First-principles data

Within HSE, Ti on Ga's site with added H near the interface of amorphous Al2O3 on β-Ga2O3(-201) (β-Ga2O3, 2.3 Å from interface 1) (remark: one site in one model; a metastable level; its depth differs with its charge; not checked against measurements) is found to have a (0/-1) trap energy level above the β-Ga2O3 valence band (E_T − E_V) of 4.05 eV.
Within TASK, C on O's site near the interface of amorphous SiO2 on β-Ga2O3(-201) (β-Ga2O3, 3.2 Å from interface 1) (remark: one site in one model; includes a wider rearrangement of the stack; an unsure charge correction; its depth differs with its charge; the same calculation in HSE06 missed its lab check) is found to have a (+6/+4) trap energy level above the β-Ga2O3 valence band (E_T − E_V) of 1.34 eV.